Computed values

[DFT (LDA)] TiNiSb in F-43m: energy of formation = -0.56 eV per atom
[DFT-r2SCAN] MoRu3B8 in Pmm2: energy of formation = -0.34 eV per atom
[DFT-r2SCAN] HfNbCu in P4/nmm: energy of formation = -0.10 eV per atom
[DFT-r2SCAN] beta-NaFeO2-type ZnGeN2: energy of formation = -0.34 eV per atom